Computed values

| Crystal | Symmetry | Theory | Result |
|---|---|---|---|
| orthorhombic ordered GaP0.75Sb0.25 | Amm2, No. 38 | DFT (r2SCAN) | length of lattice vector a 3.974 Å; b-axis length 7.962 Å; c-axis lattice parameter 11.26 Å |
| cubic elpasolite Cs2KInCl6 | - | DFT (LDA) | theoretical largest eigenvalue gap in the neighborhood of the Fermi level 3.392 eV; theoretical gap between the highest occupied and lowest unoccupied levels 3.392 eV |